Calculations on MgCd3HgSeTe4 (#8) with vdW-DF-cx yield an energy relative to the composition-weighted average of Cd4HgSeTe4 and Mg4HgSeTe4 in their Imm2 forms of 4.751 meV/atom.